Computed values

- the 180° domain wall on (010) in polar orthorhombic (Pca21) ZrO2, with the tetragonal pattern reversed and the polar layers in register, which is locally Pbca: LDA on r²SCAN+rVV10 geometries (remark: not checked against measurements) σ$_{DW}$ -25.4 mJ/m², coherent domain-wall motion barrier per step, with O kept in its cation tetrahedron 450.1 mJ/m²
- (110) 180° DW in polar Pca21-phase Hf$_{0.75}$Zr$_{0.25}$O$_2$, a twin that exchanges a and b, by the operation (b,-a,-c), cations ordered with one Zr in each 12-atom cell: HSE06 on r²SCAN+rVV10 geometries (remark: not checked against measurements; the cell's two walls differ) σ$_{DW}$ 504.8 mJ/m², coherent domain-wall motion barrier per step, with O kept in its cation tetrahedron 93.3 mJ/m²
- the 180° domain wall on (11-20) in wurtzite AgI, the armchair inversion boundary: LDA on r²SCAN+rVV10 geometries (remark: not checked against measurements; the functionals may have ended in unlike forms of the wall; a lower form on the path isn't counted) σ$_{DW}$ 5.3 mJ/m²
- (010) 180° DW in polar Pca21-phase HfO$_2$, tetragonal distortion flipped, polar layers in registry (local Pbca), strain perpendicular to P of -1.5% along a, 0% along b: LDA on r²SCAN+rVV10 geometries (remark: not checked against measurements) σ$_{DW}$ -47 mJ/m², coherent domain-wall motion barrier per step, with O kept in its cation tetrahedron 510.6 mJ/m²
- w-Ga$_{0.833}$La$_{0.167}$N with a 180° domain wall on (10-10), zigzag IDB*, single disorder realization, 216 sites: HSE06 on r²SCAN+rVV10 geometries (remark: not checked against measurements) σ$_{DW}$ 197 mJ/m², mean barrier for sideways motion of the flat domain wall by one step 483 mJ/m²
- (010) 180° DW in polar Pca21-phase Zr$_{0.929}$Si$_{0.071}$O$_2$, tetragonal distortion pattern reversed across the wall, polar layers aligned, Pbca-like at the wall, single random configuration of 168 sites: LDA on r²SCAN+rVV10 geometries (remark: not checked against measurements) σ$_{DW}$ 15 mJ/m²
- (010) 180° DW in polar Pca21-phase Hf$_{0.857}$Y$_{0.071}$Nb$_{0.071}$O$_2$, tetragonal distortion pattern reversed across the wall, polar layers aligned, Pbca-like at the wall, single random configuration of 168 sites: LDA on r²SCAN+rVV10 geometries (remark: not checked against measurements) σ$_{DW}$ -45 mJ/m², mean wall-motion energy barrier, wall kept planar, one step, with O crossing the cation plane 281 mJ/m²
- the 180° domain wall on (010) in polar orthorhombic (Pca21) Hf0.929Ce0.071O2, with the tetragonal pattern reversed and the polar layers in register, which is locally Pbca, one random arrangement of 168 sites: HSE06 on r²SCAN+rVV10 geometries (remark: not checked against measurements) σ$_{DW}$ -20 mJ/m²